Simulation summary

crystal & space group & system & method & result \\
\hline
SrPd₅ & P6/mmm, No. 191 & La atom occupying a Sr lattice site, substitution level 1/6 & DFT-PBEsol & density of states within about 0.4 eV of the Fermi energy 0.821 states/eV per atom \\
Hf₃SSe₅ & Cm, No. 8 & 2D form, 2 ML & PBE+D3(BJ) & ionization energy 5.52 eV \\